Computed values

| Formula | Space group | Functional | ΔH$_{f}$ [eV per atom] |
|---|---|---|---|
| Cu$_{8}$Ni$_{4}$Sr | I4/mmm | PBEsol | 0.00 |